Relaxed structures from a DFT study of Zr at the Σ13 (431)[-111] symmetric tilt grain boundary in bcc Mo

They can include metastable forms and reference structures, such as a clean host or a free molecule. Learned potentials proposed many of the starting structures, and made any amorphous part.

A periodic cell (Mo159Zr), relaxed in r2SCAN with the first 24 atoms held:
160
Lattice="10.9146 0 0 -4.5478 9.2756 0 0 0 25.2111" pbc="T T T"
Mo 1.447 1.663 0.618
Mo 4.175 1.663 0.618
Mo 6.904 1.663 0.618
Mo 9.633 1.663 0.618
Mo -2.049 4.208 0.898
Mo 0.68 4.208 0.898
Mo 3.409 4.208 0.898
Mo 6.138 4.208 0.898
Mo -2.865 6.838 1.715
Mo -0.137 6.838 1.715
Mo 2.592 6.838 1.715
Mo 5.321 6.838 1.715
Mo -0.591 2.2 23.496
Mo 2.138 2.2 23.496
Mo 4.866 2.2 23.496
Mo 7.595 2.2 23.496
Mo -4.323 8.845 24.313
Mo -1.594 8.845 24.313
Mo 1.135 8.845 24.313
Mo 3.864 8.845 24.313
Mo -0.827 6.301 24.593
Mo 1.902 6.301 24.593
Mo 4.63 6.301 24.593
Mo 7.359 6.301 24.593
Mo -3.895 9.239 2.323
Mo -1.167 9.24 2.326
Mo 1.563 9.239 2.323
Mo 4.292 9.239 2.325
Mo -0.27 2.512 2.938
Mo 2.458 2.511 2.937
Mo 5.187 2.512 2.937
Mo 7.916 2.511 2.938
Mo -1.128 4.968 3.45
Mo 1.6 4.968 3.449
Mo 4.329 4.969 3.45
Mo 7.058 4.968 3.451
Mo -2.06 7.468 4.152
Mo 0.67 7.467 4.153
Mo 3.397 7.466 4.152
Mo 6.127 7.469 4.153
Mo 1.571 0.697 4.768
Mo 4.303 0.695 4.765
Mo 7.03 0.697 4.764
Mo 9.757 0.693 4.763
Mo 0.648 3.197 5.369
Mo 3.379 3.197 5.366
Mo 6.106 3.197 5.366
Mo 8.836 3.196 5.369
Mo -0.234 5.682 5.961
Mo 2.495 5.681 5.964
Mo 5.221 5.681 5.962
Mo 7.952 5.682 5.959
Mo -3.898 8.191 6.624
Mo -1.167 8.188 6.622
Mo 1.567 8.185 6.625
Mo 4.292 8.195 6.623
Mo -0.229 1.405 7.224
Mo 2.504 1.399 7.211
Mo 5.229 1.398 7.215
Mo 7.956 1.4 7.216
Mo -1.163 3.908 7.819
Mo 1.573 3.902 7.817
Mo 4.307 3.898 7.814
Mo 7.028 3.905 7.821
Mo -2.07 6.404 8.438
Mo 0.653 6.406 8.443
Mo 3.385 6.394 8.45
Mo 6.111 6.401 8.437
Mo -3 8.892 9.117
Mo -0.254 8.896 9.115
Mo 2.458 8.898 9.136
Mo 5.181 8.896 9.134
Mo 0.671 2.085 9.617
Mo 3.419 2.084 9.646
Mo 6.15 2.088 9.642
Mo 8.861 2.088 9.646
Mo 2.518 4.654 10.229
Mo -0.248 4.63 10.27
Mo 5.23 4.632 10.277
Mo 7.944 4.65 10.271
Mo 1.471 7.037 10.901
Mo 4.202 7.039 10.901
Mo 6.92 7.032 10.892
Mo -1.254 7.052 10.894
Mo 2.481 0.267 11.589
Mo 10.634 0.374 11.65
Mo 5.212 0.387 11.667
Mo 7.913 0.379 11.669
Mo -1.082 2.932 11.98
Zr 1.71 2.903 12.046
Mo 4.498 2.943 12.007
Mo 7.168 2.942 11.991
Mo -3.27 7.625 13.222
Mo -0.53 7.628 13.231
Mo 2.191 7.635 13.232
Mo 4.916 7.632 13.226
Mo 0.222 5.115 13.49
Mo 2.981 5.109 13.549
Mo 5.699 5.085 13.499
Mo 8.411 5.091 13.49
Mo 9.214 2.461 14.34
Mo 3.802 2.486 14.365
Mo 6.513 2.458 14.35
Mo 1.011 2.478 14.459
Mo 10.26 0.041 14.946
Mo 2.077 0.063 14.93
Mo 4.804 0.054 14.948
Mo 7.535 0.048 14.951
Mo -1.561 6.781 15.552
Mo 1.166 6.784 15.564
Mo 3.902 6.772 15.552
Mo 6.633 6.777 15.55
Mo -0.716 4.336 16.08
Mo 2.027 4.333 16.096
Mo 4.766 4.319 16.089
Mo 7.485 4.321 16.073
Mo 0.231 1.815 16.786
Mo 2.967 1.813 16.791
Mo 5.692 1.811 16.788
Mo 8.42 1.814 16.782
Mo -3.4 8.586 17.385
Mo -0.676 8.587 17.387
Mo 2.056 8.582 17.389
Mo 4.787 8.585 17.39
Mo -2.485 6.082 17.992
Mo 0.242 6.085 17.993
Mo 2.976 6.082 17.993
Mo 5.704 6.081 17.99
Mo -1.602 3.591 18.585
Mo 1.125 3.594 18.589
Mo 3.856 3.591 18.589
Mo 6.586 3.59 18.587
Mo 2.058 1.076 19.253
Mo 4.79 1.074 19.255
Mo 7.517 1.075 19.255
Mo 10.243 1.071 19.264
Mo -1.61 7.863 19.842
Mo 1.118 7.863 19.842
Mo 3.846 7.86 19.843
Mo 6.577 7.862 19.843
Mo -0.69 5.359 20.445
Mo 2.04 5.359 20.446
Mo 4.77 5.359 20.445
Mo 7.498 5.358 20.443
Mo 0.227 2.853 21.06
Mo 2.955 2.853 21.06
Mo 5.684 2.852 21.06
Mo 8.41 2.852 21.061
Mo 1.158 0.345 21.763
Mo 3.885 0.346 21.76
Mo 6.614 0.345 21.761
Mo 9.344 0.346 21.757
Mo -2.536 7.162 22.273
Mo 0.192 7.163 22.273
Mo 2.922 7.163 22.273
Mo 5.65 7.162 22.273
Mo -1.616 4.609 22.887
Mo 1.112 4.61 22.887
Mo 3.841 4.609 22.886
Mo 6.57 4.61 22.887

A slab (Mo159Zr), relaxed in r2SCAN with the first 24 atoms held:
160
Lattice="10.9146 0 0 -4.5478 9.2756 0 0 0 36.94" pbc="T T F"
Mo -0.585 2.224 16.757
Mo 2.144 2.224 16.757
Mo 4.873 2.224 16.757
Mo 7.601 2.224 16.757
Mo -4.319 8.871 17.565
Mo -1.59 8.871 17.565
Mo 1.139 8.871 17.565
Mo 3.868 8.871 17.565
Mo -0.819 6.332 17.856
Mo 1.911 6.332 17.856
Mo 4.639 6.332 17.856
Mo 7.368 6.332 17.856
Mo 1.452 1.682 19.084
Mo 4.18 1.682 19.084
Mo 6.909 1.682 19.084
Mo 9.638 1.682 19.084
Mo -2.052 4.222 19.363
Mo 0.677 4.222 19.363
Mo 3.405 4.222 19.363
Mo 6.134 4.222 19.363
Mo -2.862 6.845 20.187
Mo -0.134 6.845 20.187
Mo 2.595 6.845 20.187
Mo 5.324 6.845 20.187
Mo -3.422 7.447 6.495
Mo -0.693 7.447 6.495
Mo 2.035 7.447 6.495
Mo 4.764 7.447 6.495
Mo 0.179 5.028 7.018
Mo 2.908 5.028 7.018
Mo 5.637 5.028 7.018
Mo 8.365 5.027 7.018
Mo 1.141 2.526 7.618
Mo 3.87 2.526 7.618
Mo 6.598 2.526 7.618
Mo 9.327 2.526 7.618
Mo 2.033 0.051 8.11
Mo 4.762 0.051 8.11
Mo 7.49 0.051 8.11
Mo 10.219 0.051 8.11
Mo -1.568 6.812 8.77
Mo 1.161 6.812 8.77
Mo 3.89 6.812 8.77
Mo 6.619 6.812 8.77
Mo -0.68 4.31 9.372
Mo 2.048 4.31 9.372
Mo 4.777 4.31 9.372
Mo 7.506 4.31 9.372
Mo 0.263 1.811 9.998
Mo 2.992 1.811 9.998
Mo 5.72 1.811 9.998
Mo 8.449 1.811 9.998
Mo -3.395 8.609 10.602
Mo -0.666 8.608 10.602
Mo 2.062 8.609 10.602
Mo 4.791 8.608 10.602
Mo -2.493 6.096 11.257
Mo 0.236 6.096 11.257
Mo 2.965 6.096 11.256
Mo 5.693 6.096 11.256
Mo -1.598 3.587 11.849
Mo 1.131 3.586 11.849
Mo 3.86 3.587 11.849
Mo 6.588 3.586 11.849
Mo 2.063 1.082 12.498
Mo 4.792 1.083 12.498
Mo 7.52 1.083 12.498
Mo 10.249 1.083 12.498
Mo -1.614 7.885 13.09
Mo 1.115 7.886 13.09
Mo 3.844 7.886 13.09
Mo 6.572 7.886 13.09
Mo -0.674 5.379 13.701
Mo 2.054 5.379 13.701
Mo 4.783 5.379 13.701
Mo 7.511 5.379 13.701
Mo 0.237 2.873 14.312
Mo 2.965 2.873 14.312
Mo 5.694 2.873 14.312
Mo 8.422 2.873 14.312
Mo 1.164 0.369 15.007
Mo 3.892 0.368 15.008
Mo 6.621 0.368 15.008
Mo 9.35 0.369 15.008
Mo -2.529 7.182 15.521
Mo 0.2 7.182 15.521
Mo 2.928 7.182 15.522
Mo 5.657 7.182 15.521
Mo -1.609 4.631 16.148
Mo 1.12 4.632 16.149
Mo 3.849 4.631 16.149
Mo 6.577 4.632 16.149
Mo -3.888 9.253 20.789
Mo -1.164 9.256 20.796
Mo 1.567 9.255 20.792
Mo 4.297 9.256 20.795
Mo -0.262 2.531 21.415
Mo 2.465 2.531 21.416
Mo 5.193 2.531 21.415
Mo 7.922 2.531 21.414
Mo -1.116 4.989 21.93
Mo 1.613 4.99 21.93
Mo 4.341 4.992 21.932
Mo 7.07 4.989 21.932
Mo -2.045 7.496 22.628
Mo 0.685 7.495 22.629
Mo 3.412 7.493 22.624
Mo 6.143 7.497 22.627
Mo 1.587 0.73 23.246
Mo 4.32 0.726 23.24
Mo 7.048 0.727 23.237
Mo 9.775 0.723 23.233
Mo 3.382 3.231 23.849
Mo 6.11 3.23 23.847
Mo 0.654 3.23 23.853
Mo 8.844 3.229 23.851
Mo -0.218 5.704 24.439
Mo 2.51 5.704 24.445
Mo 5.236 5.704 24.442
Mo 7.966 5.705 24.438
Mo -3.877 8.212 25.091
Mo -1.151 8.209 25.088
Mo 1.58 8.206 25.09
Mo 4.314 8.216 25.09
Mo -0.218 1.448 25.703
Mo 2.507 1.444 25.688
Mo 5.226 1.444 25.687
Mo 7.962 1.442 25.677
Mo 4.329 3.949 26.333
Mo -1.135 3.958 26.33
Mo 1.598 3.952 26.331
Mo 7.056 3.957 26.33
Mo -2.019 6.438 26.938
Mo 0.702 6.438 26.937
Mo 3.437 6.424 26.943
Mo 6.163 6.436 26.937
Mo -2.958 8.931 27.571
Mo -0.23 8.933 27.562
Mo 2.496 8.926 27.561
Mo 5.221 8.926 27.564
Mo 0.684 2.154 28.156
Mo 3.392 2.162 28.213
Mo 6.159 2.156 28.155
Mo 8.874 2.154 28.16
Mo -0.231 4.648 28.823
Mo 2.493 4.701 28.799
Mo 5.22 4.674 28.824
Mo 7.936 4.694 28.815
Mo 1.574 7.149 29.324
Mo 7.029 7.142 29.316
Mo -1.142 7.163 29.32
Mo 4.322 7.152 29.325
Mo 2.467 0.325 29.933
Mo 5.199 0.355 29.924
Mo 7.892 0.364 29.917
Mo 10.673 0.403 29.918
Mo -1.233 2.806 30.437
Mo 4.371 2.783 30.433
Mo 7.036 2.792 30.431
Zr 1.532 2.901 30.765

A slab (Mo159Zr), relaxed in r2SCAN with the first 24 atoms held:
160
Lattice="10.9146 0 0 -4.5478 9.2756 0 0 0 36.94" pbc="T T F"
Mo -0.585 2.224 16.757
Mo 2.144 2.224 16.757
Mo 4.873 2.224 16.757
Mo 7.601 2.224 16.757
Mo -4.319 8.871 17.565
Mo -1.59 8.871 17.565
Mo 1.139 8.871 17.565
Mo 3.868 8.871 17.565
Mo -0.819 6.332 17.856
Mo 1.911 6.332 17.856
Mo 4.639 6.332 17.856
Mo 7.368 6.332 17.856
Mo 1.452 1.682 19.084
Mo 4.18 1.682 19.084
Mo 6.909 1.682 19.084
Mo 9.638 1.682 19.084
Mo -2.052 4.222 19.363
Mo 0.677 4.222 19.363
Mo 3.405 4.222 19.363
Mo 6.134 4.222 19.363
Mo -2.862 6.845 20.187
Mo -0.134 6.845 20.187
Mo 2.595 6.845 20.187
Mo 5.324 6.845 20.187
Mo -3.422 7.448 6.495
Mo -0.693 7.448 6.495
Mo 2.035 7.448 6.495
Mo 4.764 7.448 6.495
Mo 0.179 5.028 7.018
Mo 2.908 5.029 7.018
Mo 5.637 5.029 7.018
Mo 8.365 5.029 7.018
Mo 1.141 2.527 7.618
Mo 3.87 2.527 7.618
Mo 6.598 2.527 7.618
Mo 9.327 2.527 7.618
Mo 2.033 0.052 8.11
Mo 4.762 0.052 8.11
Mo 7.491 0.052 8.11
Mo 10.219 0.052 8.11
Mo -1.567 6.813 8.77
Mo 1.161 6.813 8.77
Mo 3.89 6.813 8.77
Mo 6.619 6.813 8.77
Mo -0.68 4.311 9.372
Mo 2.048 4.311 9.372
Mo 4.777 4.311 9.372
Mo 7.506 4.311 9.372
Mo 0.263 1.812 9.999
Mo 2.992 1.812 9.998
Mo 5.72 1.812 9.998
Mo 8.449 1.812 9.998
Mo -3.395 8.609 10.602
Mo -0.667 8.609 10.602
Mo 2.062 8.609 10.602
Mo 4.791 8.609 10.602
Mo -2.492 6.097 11.256
Mo 0.236 6.097 11.257
Mo 2.965 6.097 11.257
Mo 5.693 6.097 11.256
Mo -1.598 3.587 11.849
Mo 1.131 3.587 11.849
Mo 3.86 3.587 11.849
Mo 6.588 3.587 11.849
Mo 2.063 1.083 12.498
Mo 4.792 1.083 12.498
Mo 7.52 1.083 12.498
Mo 10.249 1.083 12.498
Mo -1.614 7.886 13.09
Mo 1.115 7.886 13.09
Mo 3.844 7.886 13.09
Mo 6.572 7.886 13.09
Mo -0.675 5.38 13.701
Mo 2.054 5.379 13.701
Mo 4.783 5.379 13.701
Mo 7.512 5.38 13.701
Mo 0.236 2.874 14.312
Mo 2.965 2.874 14.312
Mo 5.694 2.874 14.312
Mo 8.423 2.873 14.312
Mo 1.164 0.369 15.008
Mo 3.893 0.369 15.008
Mo 6.621 0.369 15.008
Mo 9.35 0.369 15.007
Mo -2.529 7.183 15.521
Mo 0.2 7.183 15.521
Mo 2.928 7.182 15.521
Mo 5.657 7.183 15.522
Mo -1.609 4.632 16.149
Mo 1.12 4.631 16.149
Mo 3.849 4.632 16.15
Mo 6.577 4.631 16.148
Mo -3.889 9.256 20.791
Mo -1.161 9.254 20.793
Mo 1.567 9.255 20.79
Mo 4.295 9.255 20.791
Mo -0.262 2.531 21.416
Mo 2.466 2.531 21.416
Mo 5.195 2.532 21.416
Mo 7.924 2.532 21.417
Mo -1.115 4.99 21.929
Mo 1.614 4.991 21.93
Mo 4.342 4.991 21.927
Mo 7.072 4.992 21.929
Mo -2.046 7.5 22.635
Mo 0.687 7.496 22.63
Mo 3.413 7.499 22.629
Mo 6.142 7.494 22.625
Mo 1.592 0.726 23.244
Mo 4.32 0.728 23.239
Mo 7.05 0.727 23.238
Mo 9.783 0.726 23.242
Mo 0.656 3.231 23.849
Mo 6.107 3.234 23.85
Mo 8.84 3.233 23.847
Mo 3.383 3.231 23.852
Mo -0.217 5.706 24.437
Mo 2.515 5.702 24.441
Mo 5.243 5.713 24.438
Mo 7.97 5.707 24.439
Mo -3.875 8.218 25.106
Mo -1.145 8.211 25.092
Mo 1.575 8.214 25.092
Mo 4.312 8.211 25.088
Mo -0.225 1.446 25.687
Mo 2.504 1.442 25.687
Mo 5.232 1.441 25.684
Mo 7.962 1.446 25.676
Mo 4.324 3.946 26.34
Mo -1.124 3.953 26.332
Mo 1.596 3.956 26.333
Mo 7.053 3.955 26.327
Mo -2.019 6.435 26.933
Mo 0.716 6.441 26.93
Mo 3.437 6.436 26.934
Mo 6.16 6.428 26.936
Mo -2.963 8.923 27.566
Mo -0.254 8.941 27.595
Mo 2.499 8.934 27.551
Mo 5.218 8.941 27.57
Mo 0.732 2.141 28.201
Mo 3.429 2.16 28.177
Mo 6.162 2.161 28.164
Mo 8.888 2.179 28.158
Mo -0.257 4.689 28.807
Mo 2.475 4.681 28.819
Mo 5.204 4.681 28.818
Mo 7.93 4.673 28.817
Mo -1.134 7.082 29.312
Mo 4.305 7.147 29.315
Mo 7.04 7.141 29.313
Mo 1.597 7.163 29.328
Mo 5.269 0.38 29.921
Mo 7.912 0.388 29.923
Mo 10.561 0.378 29.921
Zr 2.463 0.299 30.264
Mo -1.168 2.832 30.441
Mo 4.303 2.822 30.433
Mo 7.049 2.816 30.444
Mo 1.558 2.932 30.446

A slab (Mo159Zr), relaxed in r2SCAN with the first 24 atoms held:
160
Lattice="10.9146 0 0 -4.5478 9.2756 0 0 0 36.94" pbc="T T F"
Mo -0.585 2.224 16.757
Mo 2.144 2.224 16.757
Mo 4.873 2.224 16.757
Mo 7.601 2.224 16.757
Mo -4.319 8.871 17.565
Mo -1.59 8.871 17.565
Mo 1.139 8.871 17.565
Mo 3.868 8.871 17.565
Mo -0.819 6.332 17.856
Mo 1.911 6.332 17.856
Mo 4.639 6.332 17.856
Mo 7.368 6.332 17.856
Mo 1.452 1.682 19.084
Mo 4.18 1.682 19.084
Mo 6.909 1.682 19.084
Mo 9.638 1.682 19.084
Mo -2.052 4.222 19.363
Mo 0.677 4.222 19.363
Mo 3.405 4.222 19.363
Mo 6.134 4.222 19.363
Mo -2.862 6.845 20.187
Mo -0.134 6.845 20.187
Mo 2.595 6.845 20.187
Mo 5.324 6.845 20.187
Mo -3.423 7.447 6.495
Mo -0.694 7.447 6.495
Mo 2.035 7.447 6.495
Mo 4.763 7.447 6.495
Mo 0.179 5.028 7.018
Mo 2.908 5.028 7.018
Mo 5.636 5.028 7.018
Mo 8.365 5.028 7.018
Mo 1.141 2.526 7.618
Mo 3.869 2.526 7.618
Mo 6.598 2.526 7.618
Mo 9.327 2.526 7.618
Mo 2.033 0.051 8.11
Mo 4.761 0.051 8.11
Mo 7.49 0.051 8.11
Mo 10.219 0.051 8.11
Mo -1.568 6.813 8.769
Mo 1.161 6.813 8.769
Mo 3.89 6.813 8.769
Mo 6.618 6.813 8.769
Mo -0.68 4.31 9.372
Mo 2.048 4.311 9.372
Mo 4.777 4.311 9.372
Mo 7.505 4.311 9.372
Mo 0.263 1.811 9.998
Mo 2.991 1.811 9.998
Mo 5.72 1.811 9.998
Mo 8.449 1.811 9.998
Mo -3.395 8.609 10.602
Mo -0.667 8.609 10.602
Mo 2.062 8.609 10.602
Mo 4.79 8.609 10.602
Mo -2.493 6.097 11.256
Mo 0.236 6.097 11.256
Mo 2.964 6.097 11.256
Mo 5.693 6.097 11.256
Mo -1.598 3.587 11.849
Mo 1.131 3.587 11.849
Mo 3.859 3.587 11.849
Mo 6.588 3.587 11.849
Mo 2.062 1.083 12.498
Mo 4.791 1.083 12.498
Mo 7.52 1.083 12.498
Mo 10.248 1.083 12.498
Mo -1.614 7.886 13.09
Mo 1.115 7.886 13.09
Mo 3.843 7.886 13.09
Mo 6.572 7.886 13.09
Mo -0.675 5.379 13.701
Mo 2.054 5.379 13.701
Mo 4.782 5.379 13.701
Mo 7.511 5.379 13.7
Mo 0.236 2.874 14.312
Mo 2.965 2.873 14.312
Mo 5.694 2.874 14.312
Mo 8.422 2.873 14.312
Mo 1.163 0.369 15.008
Mo 3.892 0.369 15.007
Mo 6.621 0.369 15.008
Mo 9.349 0.369 15.008
Mo -2.53 7.182 15.521
Mo 0.199 7.182 15.521
Mo 2.927 7.182 15.521
Mo 5.656 7.182 15.522
Mo -1.61 4.632 16.148
Mo 1.119 4.632 16.149
Mo 3.848 4.632 16.149
Mo 6.577 4.631 16.148
Mo -3.89 9.256 20.794
Mo -1.159 9.254 20.792
Mo 1.567 9.255 20.792
Mo 4.296 9.256 20.794
Mo -0.26 2.532 21.413
Mo 2.467 2.532 21.415
Mo 5.197 2.531 21.415
Mo 7.923 2.531 21.413
Mo -1.116 4.989 21.926
Mo 1.612 4.993 21.935
Mo 4.343 4.991 21.931
Mo 7.069 4.993 21.93
Mo -2.039 7.497 22.631
Mo 0.687 7.495 22.636
Mo 3.413 7.496 22.631
Mo 6.142 7.495 22.628
Mo 1.593 0.726 23.236
Mo 4.322 0.726 23.24
Mo 7.049 0.726 23.244
Mo 9.773 0.728 23.241
Mo 0.656 3.235 23.849
Mo 3.385 3.232 23.845
Mo 6.116 3.229 23.847
Mo 8.844 3.239 23.844
Mo -0.214 5.713 24.45
Mo 2.516 5.707 24.443
Mo 5.234 5.708 24.446
Mo 7.973 5.706 24.436
Mo -3.878 8.214 25.083
Mo -1.148 8.212 25.093
Mo 1.581 8.207 25.096
Mo 4.307 8.208 25.092
Mo -0.229 1.442 25.675
Mo 2.509 1.443 25.684
Mo 5.23 1.444 25.684
Mo 7.957 1.437 25.689
Mo -1.137 3.947 26.329
Mo 1.599 3.952 26.318
Mo 4.335 3.955 26.322
Mo 7.055 3.951 26.329
Mo -2.027 6.438 26.933
Mo 0.709 6.43 26.941
Mo 6.171 6.433 26.922
Mo 3.41 6.446 26.979
Mo -2.962 8.945 27.557
Mo -0.206 8.909 27.595
Mo 5.234 8.934 27.564
Mo 2.503 8.95 27.575
Mo 0.699 2.157 28.159
Mo 3.429 2.162 28.155
Mo 6.154 2.17 28.168
Mo 8.895 2.167 28.167
Mo 2.512 4.611 28.782
Mo -0.259 4.69 28.802
Mo 5.228 4.68 28.821
Mo 7.93 4.67 28.817
Mo -1.213 7.141 29.318
Mo 4.403 7.172 29.328
Mo 7.047 7.156 29.313
Zr 1.591 7.083 29.704
Mo 2.441 0.386 29.932
Mo 7.921 0.395 29.912
Mo 10.655 0.395 29.93
Mo 5.149 0.454 29.954
Mo -1.145 2.817 30.44
Mo 1.571 2.816 30.427
Mo 7.038 2.817 30.445
Mo 4.315 2.811 30.456
